Task: estimate the r2SCAN+D3(BJ) result for HfPt4S4Se6 in C2/m.
Answer: heat of formation -0.72 eV atom⁻¹